Calculated properties

CoAuAgGa (P4mm, tetragonal), (110) slab, 4.1 Å film
functional: GGA-PBEsol
work function: 4.70 eV

tin antimonide (I-4m2, tetragonal), (100) slab, 5.9 Å film
functional: GGA-PBEsol
work function: 3.90 eV

HfVSe$_4$ (C2/m, monoclinic), atomically thin sheet, 1 layer
functional: PBE+D3(BJ)
work function: 5.34 eV

AuNiPdSn (P3m1, trigonal), (11-20) slab, 8.0 Å film
functional: GGA-PBEsol
work function: 4.73 eV